Crystal & System & Functional & Remark & Result \\
\hline
elementary step CH3NCH* + * → CH3NC* + H* on Mo(321) & - & optB88-vdW//rev-vdW-DF2 & the same calculation in rev-vdW-DF2 missed its lab check & Ea from the adsorbed reactant 0.56 eV \\
bond scission CH3CH2OH(a) → CH2CH2OH(a) + H(a) on Ru(0001) with an ethylbenzene adlayer of 1.3 molecules/nm² & 1.59 nm² cell, PhEt: ethylbenzene & optB88-vdW//rev-vdW-DF2 & the same calculation in rev-vdW-DF2 missed its lab check on clean surfaces' barriers & Ea from the adsorbed reactant 0.95 eV; reverse barrier height, Eb,rev, from products at infinite separation on the surface 0.95 eV \\